According to PBEsol on HSE06 geometries, a titanium–carbon defect pair (Ti_Hf–C_O) in monoclinic HfO2 (P21/c) (charge -1, spin 1/2, on the O site with 4 Hf at a mean 2.20 Å, about C1 symmetry, nucleus: Hf with 6 O at 2.03 to 2.28 Å and 1 C at 2.25 Å, 2.25 Å from the atom with the most spin) (remark: hardly checked against measurements for such a metal; this charge is never the stable one; the isotropic part lacks core polarization) has a Hf-177 isotropic HFCC of 28.9 MHz and a ¹⁷⁷Hf anisotropic hyperfine parameter b (A∥ = a + 2b) of 4.34 MHz.